DFT results

At the HSEsol level, La4Ti2Zn2BiAs3O4 in Fmm2 (remark: doubtful: it includes the strain energy of another functional's geometry) shows a mixing enthalpy with respect to P-4m2 La2TiZnAs2O2 and P-4m2 La2TiZnBi2O2 of 7.501 meV/atom.